methylated amorphous SiO₂ with 2.8 Si-CH₃/nm² and 1.4 OH/nm² (model of SiOCH), pyridine adsorbed, 1.45 nm² periodic slab model; r2SCAN+rVV10 (remark: not checked against measurements; one patch of a glass that a learned potential made; the slab may have a lower form); energy change on adsorption of the intact molecule (negative if bound): -0.84 eV